Calculated properties

C45H27EuO6 in P1 by r2SCAN+rVV10 → mass density 1.68 g/cm³
SrZn2Sn2 in P21/m by r²SCAN → mass density 6.23 g/cm³
Zn2Al5 in C2/c by r²SCAN → mass density 3.95 g/cm³
CaNb2N4 in Cmcm by r²SCAN → mass density 5.60 g/cm³
Sc3Co8Ga in R3m by r²SCAN (remark: elastically unstable) → mass density 6.99 g/cm³
VS3 in P21/m by r2SCAN+rVV10 → mass density 3.57 g/cm³
Cu3RuF8 in C2 by r²SCAN → mass density 4.64 g/cm³
CaTi2Bi2O in P4/mmm by r²SCAN (remark: elastically unstable) → mass density 7.07 g/cm³
CuMg2Nb2O8 in C2/c by r²SCAN (remark: elastically unstable) → mass density 4.92 g/cm³
K2TiHF7 in P21/m by r²SCAN → mass density 2.71 g/cm³
Ca2Pt3GeSi4 in P-4m2 by r²SCAN → mass density 7.98 g/cm³
Ta6Cu8Be15 in Fm-3m by r²SCAN → mass density 9.22 g/cm³
NaMgBO3 in C2/c by r²SCAN → mass density 2.97 g/cm³
PuPb3 in Pm-3m by r²SCAN → mass density 12.5 g/cm³; vs experimental value: density = 12.86 g/cm³ (probably ordered AuCu3 type, X-ray)
TiV2Se4S2 in P3m1 by r2SCAN+rVV10 → mass density 4.71 g/cm³
Fe3RhAl4 in P4/mmm by r²SCAN → mass density 6.17 g/cm³
InSb3S6 in Cmc21 by r2SCAN+rVV10 → mass density 4.28 g/cm³
Sc6AsS4 in Cmcm by r²SCAN → mass density 3.85 g/cm³
AlTa(PO4)2(SO4) in Cc by r²SCAN → mass density 3.64 g/cm³
Gd2Co7 in R-3m by r²SCAN → mass density 9.23 g/cm³
Ba3FeTa2O9 in C2/m by r2SCAN+U → mass density 7.77 g/cm³
Sr2BiGaO6 in I4/m by r²SCAN → mass density 7.02 g/cm³
chromium ditelluride in Cmce by r2SCAN+rVV10 (remark: elastically unstable) → mass density 6.40 g/cm³
ScRu2Ga2 in P4/mbm by r²SCAN (remark: elastically unstable) → mass density 8.49 g/cm³
Ag4Te in I4/m by r²SCAN → mass density 9.37 g/cm³
BaRuSi in Cmcm by r2SCAN+rVV10 (remark: elastically unstable) → mass density 5.09 g/cm³
AgCuNi2F8 in Cmmm by r2SCAN+U → mass density 5.07 g/cm³
SrV2O2F8 in C2/m by r2SCAN+rVV10 → mass density 3.36 g/cm³
Ca2Pt4ZnSn3 in P-4m2 by r²SCAN (remark: elastically unstable) → mass density 10 g/cm³
Sr2Ni3Sb4 in P-4m2 by r²SCAN → mass density 6.68 g/cm³
In2SnTe4 in P-42m by r2SCAN+rVV10 (remark: elastically unstable) → mass density 5.17 g/cm³
Sr2P in Cmce by r2SCAN+rVV10 (remark: elastically unstable) → mass density 2.69 g/cm³